Calculated properties

gas-phase dissociative electron attachment e⁻ + MgEt(NH2) → Mg(NH2) + C2H5⁻ by r2SCAN-D4//ωB97X-D3(BJ) (remark: not checked against measurements) => thermochemical threshold Eth(0 K) 2.54 eV
process e⁻ + CrO2(NH2)2 → CrO2(NH2)⁻ + NH2 (DEA, gas phase) by PBE0-D3(BJ)//ωB97X-D3(BJ) (remark: not checked against measurements; the double hybrid and the other functionals disagree; a structure keeps a stray imaginary mode) => thermochemical threshold Eth(0 K) 0.35 eV
dissociative (e,2e) reaction of gas-phase CH2FCl leading to neutral CHFCl and the H⁺ ion by PBE0-D3(BJ)//ωB97X-D3(BJ) => thermochemical threshold Eth(0 K) 17.64 eV
dissociative electron capture by gaseous PF2Br to give PF2⁻ and atomic bromine by CCSD(T)//ωB97X-D3(BJ) (remark: not checked against measurements) => thermochemical threshold Eth(0 K) 2.19 eV